First-principles data

[r²SCAN] TiIr3 (P63/mmc): E_form = -0.73 eV atom⁻¹
[PBEsol+DMFT] CoNi3Cu2In2 (Fmmm): largest lasting magnetic moment of any d shell in the paramagnetic regime = 0.961 μ_B, highest instantaneous on-site magnetic moment of the d electrons = 1.579 μ_B, m*/m_band = 2.484